Computed values

When CaBi4Ti4O15 (Cmc21) is calculated with HSE06 hybrid DFT, the ε_∞ is 5.45, the wavenumber of the lowest optical phonon at the Γ point is 30 cm^-1 and the wavenumber of the highest vibrational mode at the Brillouin zone center with TO–LO splitting is 869 cm^-1.
When LiCaCuSiS4 (I-4) is calculated with r2SCAN meta-GGA, the ε_∞ is 5.37, the wavenumber of the lowest optical phonon at the Γ point is 79 cm^-1 and the wavenumber of the highest vibrational mode at the Brillouin zone center with TO–LO splitting is 562 cm^-1.
When HfP2O7 (P21) is calculated with r2SCAN meta-GGA, the ε_∞ is 2.63, the wavenumber of the lowest optical phonon at the Γ point is 49 cm^-1 and the wavenumber of the highest vibrational mode at the Brillouin zone center with TO–LO splitting is 1274 cm^-1.
When Zr2TiGeO8 (I-42m) is calculated with r2SCAN meta-GGA, the ε_∞ is 5.53, the wavenumber of the lowest optical phonon at the Γ point is 145 cm^-1, the wavenumber of the highest vibrational mode at the Brillouin zone center with TO–LO splitting is 787 cm^-1 and the average polar-mode frequency ⟨ω⟩ is 229 cm^-1.